Simulation summary

At the r2SCAN+rVV10 level, a structurally rearranged, initially clean (001) face of monoclinic HfO2 that has adsorbed 8.5 HCl molecules per square nanometer (1.05 nm² slab cell) (remark: a rebuilt layer, which a real surface needn't reach; from a provisional projection) shows a mean ICOHP per H–O bond, added H with 1 O neighbours of -8.86 eV and a mean BO(H–O) by ICOBI, added H bonded to 1 O of 0.71.
At the scalar-relativistic r2SCAN level, a neutral La atom interacting with a neutral Tl atom in vacuum (lowest electronic state found, unrestricted calculation) shows a ⟨S**2⟩ at r = 2.6 Å of 6.01 and a ⟨S**2⟩ at r = 2.8 Å of 6.01.
According to harmonic transition-state theory on r2SCAN+rVV10//rev-vdW-DF2, the reaction CH3CHCH3* → CH3CCH3* + H* on Si-terminated C54-TiSi2(111) (remark: the same calculation in rev-vdW-DF2 missed its lab check on barriers) has a 200 °C forward rate constant, log10(k/s⁻¹) of 3.9, a 300 °C forward rate constant, log10(k/s⁻¹) of 5.4, a 400 °C forward rate constant, log10(k/s⁻¹) of 6.5 and a log10 of the reverse reaction rate per site in s⁻¹ at unit coverages and 300 °C of 10.3.
At the r2SCAN+rVV10//rev-vdW-DF2 level, the surface dissociation step Ti(NH3)Cl* + * → Ti(NH3)* + Cl* on N/Ti-terminated TiN(100) (remark: this method puts whole depositions too far uphill) shows an energy change of the surface reaction, each species adsorbed on its own of 1.32 eV.